Calculations on carbon incorporated on the oxygen sublattice (4-fold site) in high-pressure clinoenstatite (MgSiO$_{3}$) (doped with 8.33% carbon) with DFT (r2SCAN) yield a total spin magnetic moment of the cell of 2 Bohr magnetons and a maximum atom-resolved spin moment of 0.981 Bohr magnetons.

With r²SCAN+rVV10, we obtain for mercury incorporated on the zinc sublattice in ordered Mg$_{0.5}$Zn$_{0.5}$Rh$_{2}$Ga in P4/mmm, #123 (1/4 substitution) (remark: doubtful: it includes the strain energy of another functional's geometry) a substitution energy of 1.8 eV.

With DFT (r2SCAN), we obtain for the (100) surface of Sc4Bi2O in I4/mmm (4.3 Å film) a γ$_{surf}$ of 1.0 J/m².

With PBEsol0, we obtain for a neutral oxygen interstitial defect in Ga$_{7}$P$_{3}$AsSb$_{3}$ in Cm, #8 (calculated in a cell of 42 atoms) a theoretical largest energy gap near the Fermi level of 0.600 eV and a theoretical HOMO-LUMO energy gap ΔE$_{HL}$ of 0.600 eV.

When undoped La3NbO7 (phase not stated) is measured, the band gap is 3.9 eV (powder). Calculations on scandium incorporated on the lanthanum sublattice (4-fold site) in La$_{3}$NbO$_{7}$ in Cmcm, #63 (1/12 substitution) with PBE0 yield a theoretical largest energy gap near the Fermi level of 5.128 eV and a theoretical HOMO-LUMO energy gap ΔE$_{HL}$ of 5.128 eV.

With DFT-LDA, we obtain for Zn substituting for Ni (site 5 of 6) in Ni15Sn4Sb in P4/mmm (3.33% Zn) (remark: doubtful: the average over energy may be far from the value at the Fermi level itself, and can even change the other way) a mean density of states in a window of roughly ±0.4 eV centred on E$_{F}$ of 0.625 states/eV per atom.

Calculations on Cs$_{3}$F$_{2}$Cl(10$\bar{1}$0) surface in P$\bar{3}$m1, #164 (d$_{slab}$ = 7.6 Å) with HISS yield an ionization potential (IP) of 7.2 eV.

With DFT (r2SCAN), we obtain for CuInSTe(010) surface in Cc, #9 (d$_{slab}$ = 12.4 Å) a γ$_{surf}$ of 0.4 J/m².

With DFT-LDA, we obtain for bromine incorporated on the oxygen sublattice (site 1 of 3) in YCrO$_{4}$F in C2/m, #12 (1/16 substitution) a total spin magnetic moment of the cell of 1 Bohr magnetons and a maximum atom-resolved spin moment of 0.925 Bohr magnetons.

With DFT (r2SCAN), we obtain for a neutral missing magnesium atom in MgYAu$_{4}$Al$_{2}$ in R$\bar{3}$m, #166 (calculated in a cell of 32 atoms) a mean density of states in a window of roughly ±0.4 eV centred on E$_{F}$ of 0.348 states/eV per atom.

Calculations on palladium incorporated on the platinum sublattice in Pt$_{2}$Cu$_{5}$Ge in Pbam, #55 (1/8 substitution) with r²SCAN+SOC yield a mean density of states in a window of roughly ±0.4 eV centred on E$_{F}$ of 0.314 states/eV per atom.

With PET-OMat-S (machine-learned potential), we obtain for a neutral missing yttrium atom (3-fold site) in Y$_{5}$Ni$_{2}$As in Fmmm, #69 (32-atom supercell, elemental reference states) an energy of formation of 1.6 eV.

Calculations on Mn$_{2}$CoIrNi$_{5}$ in Cm, #8 with DFT (r2SCAN) yield a mean density of states in a window of roughly ±0.4 eV centred on E$_{F}$ of 0.853 states/eV per atom, a spin polarization near E$_{F}$ of -36.94 %, a maximum atom-resolved spin moment of 3.649 Bohr magnetons and a ΔH$_{mix}$ relative to Mn$_{2}$Co$_{2}$Ni$_{5}$ (C2/m) and Mn$_{2}$Ir$_{2}$Ni$_{5}$ (C2/m) of -5.770 meV per atom.

Calculations on Cr$_{5}$BSi$_{3}$ in P6$_{3}$/mcm, #193 with PBEsol+DMFT yield a largest persistent d-electron local moment in the paramagnet of 0.439 Bohr magnetons and a max. instantaneous d moment of 1.912 Bohr magnetons.

Calculations on CaH$_{2}$F$_{4}$(010) surface in Fddd, #70 (d$_{slab}$ = 7.5 Å) with DFT (PBEsol) yield a γ$_{surf}$ of 0.4 J/m².

With WC, we obtain for the (11-20) surface of MgYCuP2 in P3m1 (4.0 Å film) an electron affinity (EA) of 2.7 eV.